Simulation summary

Task: estimate the DFT-PBE result for Ga2ScAlO6 (space group R3) (remark: doubtful: it includes the strain energy of another functional's geometry).
Answer: energy of mixing from GaAlO3 and GaScO3 in the R32 structure 3.199 meV/atom